First-principles data

PET-OMat-S (machine-learned potential) predicts that Al on the Pt site (AlPt) (4-fold site) in Ba<sub>2</sub>Pt<sub>3</sub>AuGa<sub>4</sub> [P-4m2] (1 out of 12) has a substitution energy of 1.1 eV.
HSE06 predicts that Ga on the As site (GaAs) (6-fold site) in alpha-As<sub>2</sub>Te<sub>3</sub> [C2/m] (1 out of 12) (remark: doubtful: it includes the strain energy of another functional's geometry) has a substitution energy of -0.5 eV.
r2SCAN gives Cu on the Pd site (CuPd) in SrPdBi<sub>2</sub>O<sub>6</sub> [R3] (1 out of 4) (remark: doubtful: the cells may differ in a second way, such as a distortion that only some of them made, so their differences needn't come from the stated change) a lattice constant c of 14.94 Å and a change in volume per atom of -0.258 %.
r2SCAN gives La<sub>5</sub>Rh<sub>2</sub>In [Fmmm] a density of states within about 0.4 eV of the Fermi level of 0.998 states/eV per atom.
r2SCAN predicts that Zr<sub>3</sub>Nb<sub>3</sub>Pt<sub>2</sub> [R32] has a density of 10.52 g/cm³, a mean distance to the nearest neighbour of 2.725 Å, a lattice constant a of 7.490 Å, a lattice constant c of 9.188 Å, a mean distance from Nb to its 14 nearest neighbours of 3.076 Å and a mean distance from Zr to its 14 nearest neighbours of 3.082 Å.
SG4 predicts that HfIrAl5 [P4/mmm] has a density of states within about 0.4 eV of the Fermi level of 0.343 states/eV per atom.
HSE06 predicts that a neutral Cu vacancy in Ca5Cu2Cd [I4/mcm] (32-atom cell, from the pure elements) (remark: doubtful: it includes the strain energy of another functional's geometry) has a formation energy of 0.6 eV.
r2SCAN predicts that Fe3Co4PdB8 [P1] has a theoretical band gap of 0.0 eV.
HSE06 gives LaZr<sub>7</sub>Si<sub>4</sub> [Immm] (closely spaced dopants) (remark: doubtful: it includes the strain energy of another functional's geometry) an interaction energy of the pair (negative for attraction) of -0.253 eV.
r2SCAN gives a (100) film of CoPt2Ni (about 9 Å thick ({110} on the underlying tetragonal axes), with Sn for the outermost Pt) a net magnetic moment of 0.7 μB per atom.
HSE06 predicts that a neutral Pd antisite on the Ge site (PdGe) in Pd<sub>4</sub>Ge [Cmmm] (periodic cell with 30 atoms) has a density of states within about 0.4 eV of the Fermi level of 0.394 states/eV per atom.
r2SCAN predicts that a neutral La interstitial (La<sub>i</sub>) in LaNi<sub>3</sub>Cu<sub>2</sub> [P6/mmm] (periodic cell with 36 atoms) has a density of states within about 0.4 eV of the Fermi level of 0.548 states/eV per atom.